Calculated properties

formula & case & theory & remark & result \\
\hline
low-density a-InGaZnO₄ (ρ = 4.75 g/cm³) & Ga atom (neighbours O at 1.81, 1.82 and 1.92 Å; H at 1.65 Å; nearest metal In at 3.14 Å; 1.65 Å from the defect) at an O vacancy holding one H (charge +1; as H on metal; the missing O was bonded to 2 In and 1 Ga; nearest metals Ga at 1.7 Å, In at 2.0 Å, In at 2.4 Å, Ga at 3.3 Å and Zn at 3.8 Å) & HSE06 ΔSCF on r2SCAN geometries & not checked against measurements; a learned potential made the glass; without the cell's charged background, about 0.2 eV higher per unit of positive charge & Ga 2p chemical shift in binding energy, referenced to the average of all Ga sites in the defect-free film 0.47 eV \\
amorphous Ga₂O₃ & Ga atom (neighbours O at 1.79, 1.85, 1.94 and 2.07 Å; nearest metal Ga at 3.01 Å; 2.43 Å from the defect) at an O vacancy (charge +2; the missing O was bonded to 3 Ga; nearest metals Ga at 2.4 Å, Ga at 2.5 Å, Ga at 2.6 Å, Ga at 3.5 Å and Ga at 3.5 Å) & LAK ΔSCF on r2SCAN geometries & not checked against measurements; a learned potential made the glass; includes a lasting rearrangement of the glass; without the cell's charged background, about 0.2 eV higher per unit of positive charge & Ga 2p chemical shift in binding energy, referenced to the average of all Ga sites in the defect-free film 1.12 eV \\
a-HfO₂/a-InGaZn₄O₇ stack & Ga atom (bonded to 3 O at 1.80 to 1.87 Å and 1 F at 1.91 Å; bonded to the added F; 0.4 Å into the amorphous InGaZn4O7 from the interface) at an O vacancy with added F (charge +1; 0.3 Å into the amorphous InGaZn4O7 from the interface) in a stack & PBEsol ΔSCF on HSE06 geometries & atoms' shifts narrowly missed their lab check; one small model of the interface & gallium 2p binding energy minus its average over the interior of the amorphous InGaZn₄O₇ lacking the defect 0.40 eV; Ga 2p ΔBE (initial-state part, ref. mean BE inside a-InGaZn₄O₇ without the defect) 0.35 eV; core-hole relaxation contribution to the Ga 2p chemical shift vs. the defect-free a-InGaZn₄O₇ interior average 0.05 eV \\
silicon-I & Ge(Si)–Ga(Si) pair, charge -1, atom: Ga with 3 Si at 2.38 Å and 1 Ge at 2.42 Å, part of the defect & r2SCAN ΔSCF & such values missed their lab check, which had only other elements; one k-point can split like atoms by about 0.3 eV & Ga 2p BE shift referenced to the gallium-on-silicon defect with charge -1 0.03 eV; initial-state contribution to the Ga 2p core-level shift relative to substitutional Ga on the Si site in charge state -1 0.02 eV; final-state component of the Ga 2p CLS (vs. Ga_Si with q = -1) 0.01 eV \\
amorphous In-Ga-Zn oxide (In:Ga:Zn = 1:3:2) & Ga atom (with a share of the trapped electrons; neighbours O at 1.87, 1.90 and 1.91 Å; nearest metal Ga at 2.49 Å; 4.19 Å from the defect) at interstitial H (charge -1; as a hydroxyl; nearest metals Zn at 2.3 Å, Ga at 2.4 Å, Ga at 2.4 Å, In at 2.8 Å and In at 3.2 Å) & r2SCAN ΔSCF & not checked against measurements; a learned potential made the glass; metals trap two of the electrons, and in HSE06 such forms are almost never as stable as charge +1; includes a lasting rearrangement of the glass; without the cell's charged background, about 0.2 eV higher per unit of positive charge & Ga 2p chemical shift in binding energy, referenced to the average of all Ga sites in the defect-free film -0.31 eV \\
indium gallium oxide (amorphous, 1 In per 2 Ga) & Ga atom (neighbours O at 1.86, 1.86, 1.87 and 1.98 Å; H at 1.81 Å; nearest metal In at 2.97 Å; 1.81 Å from the defect) at interstitial H (charge -1; as H on metal; nearest metals Ga at 1.8 Å, In at 1.9 Å, In at 2.7 Å, Ga at 2.9 Å and Ga at 3.4 Å) & LAK ΔSCF on r2SCAN geometries & not checked against measurements; a learned potential made the glass; usually not the lowest form at this charge; without the cell's charged background, about 0.2 eV higher per unit of positive charge & Ga 2p chemical shift in binding energy, referenced to the average of all Ga sites in the defect-free film -0.65 eV \\
indium gallium oxide (amorphous, 1 In per 5 Ga) & Ga atom (neighbours O at 1.96, 2.02, 2.04, 2.06 and 2.23 Å; H at 1.61 Å; nearest metal Ga at 2.99 Å; 1.61 Å from the defect) at interstitial H (charge -1; as H on metal; nearest metals Ga at 1.6 Å, Ga at 2.6 Å, Ga at 3.1 Å, Ga at 3.2 Å and Ga at 3.3 Å) & r2SCAN ΔSCF & not checked against measurements; a learned potential made the glass; usually not the lowest form at this charge; without the cell's charged background, about 0.2 eV higher per unit of positive charge & Ga 2p chemical shift in binding energy, referenced to the average of all Ga sites in the defect-free film -0.48 eV \\
epitaxial Al₀.₅Ga₀.₅N on GaN(0001) with no misfit strain relaxation & Ga atom (bonded to 4 N at 1.95 to 1.97 Å; 1.0 Å into the Al0.5Ga0.5N from the interface at the N face (000-1) of GaN) in a stack & PBEsol ΔSCF on HSE06 geometries & atoms' shifts narrowly missed their lab check; one small model of the interface; the alloy is an ordered stand-in; includes this model's interface dipole & core-level shift (CLS) of Ga 2p from its mean binding energy at interior sites of the GaN 0.06 eV; ΔEB(Ga 2p, initial state) relative to the GaN interior mean 0.01 eV; core-hole screening contribution to the Ga 2p shift with respect to the average line in the interior of the GaN 0.05 eV \\
amorphous indium gallium zinc oxide with an atomic ratio of In:Ga:Zn = 2:3:1 & Ga atom (with a share of the trapped electrons; neighbours O at 1.82, 1.91 and 1.92 Å; nearest metal In at 2.69 Å; 1.37 Å from the defect) at an O vacancy (charge 0; the missing O was bonded to 1 In, 1 Ga and 1 Zn; nearest metals Ga at 1.4 Å, Zn at 2.0 Å, In at 2.0 Å, In at 3.3 Å and Zn at 3.4 Å) & HSE06 ΔSCF on r2SCAN geometries & not checked against measurements; a learned potential made the glass & Ga 2p chemical shift in binding energy, referenced to the average of all Ga sites in the defect-free film -0.21 eV \\
amorphous In-Ga-Zn oxide (In:Ga:Zn = 2:1:1) & Ga atom (with a share of the trapped electrons; neighbours O at 1.82, 1.85 and 1.89 Å; nearest metal In at 2.89 Å; 1.63 Å from the defect) at an O vacancy (charge 0; the missing O was bonded to 2 In and 1 Ga; nearest metals Ga at 1.6 Å, In at 1.7 Å, In at 2.2 Å, Zn at 3.8 Å and In at 3.9 Å) & LAK ΔSCF on r2SCAN geometries & not checked against measurements; a learned potential made the glass & Ga 2p chemical shift in binding energy, referenced to the average of all Ga sites in the defect-free film -0.07 eV \\
amorphous In-Ga-Zn oxide (In:Ga:Zn = 3:1:2) & Ga atom (neighbours O at 1.87, 1.90, 1.93, 1.95 and 2.11 Å; nearest metal Zn at 3.03 Å), defect-free, quenched sample 1 & r2SCAN ΔSCF & not checked against measurements; a learned potential made the glass & Ga 2p chemical shift in binding energy, referenced to the average of all Ga sites in the defect-free film -0.22 eV \\
amorphous indium gallium zinc oxide with an atomic ratio of In:Ga:Zn = 4:2:3 & Ga atom (neighbours O at 1.81, 1.84 and 1.85 Å; H at 1.63 Å; nearest metal Zn at 2.79 Å; 1.63 Å from the defect) at an O vacancy holding one H (charge +1; as H on metal; the missing O was bonded to 1 In, 1 Ga and 1 Zn; nearest metals Ga at 1.8 Å, In at 2.1 Å, Zn at 2.4 Å, In at 3.2 Å and Zn at 3.3 Å) & HSE06 ΔSCF on r2SCAN geometries & not checked against measurements; a learned potential made the glass; without the cell's charged background, about 0.2 eV higher per unit of positive charge & Ga 2p chemical shift in binding energy, referenced to the average of all Ga sites in the defect-free film 0.56 eV \\